Calculated properties

TaRu (101)/Ti (10-10) stack
functional: r2SCAN+rVV10
work of separation (WoS): 5.33 J/m^2
minimum distance across the interface d<sub>min</sub>: 2.56 angstrom
junction contact potential: 0.741 eV

Pd<sub>2</sub>Si in contact with CdSe (0001)
functional: DFT (r2SCAN)
interfacial energy per unit area (γ<sub>int</sub>): 1.15 J/m^2